Simulation summary

| formula | space group | case | functional | remark | result |
|---|---|---|---|---|---|
| (11-20)-oriented rhombohedral InGa3AsSb3 surface | R3m, rhombohedral | 6.5 Å film | r²SCAN | - | ionization energy 4.94 eV |
| rhombohedral Hf3NbN4 | R-3m, rhombohedral | substitutional Ta impurity at the Nb site (TaNb), 1 in 4 | mBEEF | doubtful: it includes the strain energy of another functional's geometry | energy of substitution 0.36 eV |